HSE06@PBE predicts that the (001) surface of monoclinic AgP2 (space group #14) (10.9 Å film) (remark: doubtful: the step to a band edge, which was taken from another method's bands, may not hold here) has an electron affinity of 5.08 eV.